DFT results

Task: estimate the r²SCAN result for the Ta-Zn compound TaZn₈ (No. 139).
Answer: product of resistivity and electron mean free path along the least favourable axis 14.1 ×10⁻¹⁶ Ω m²